First-principles data

[PBE] TaScCa2O6 (P4/mmm) (remark: doubtful): m_e* = 0.44 mₑ
[PBEsol] TiZrHf2O8 (C222), biaxial ε_∥ = +3%, (001) plane (remark: doubtful): m_e* = 0.94 mₑ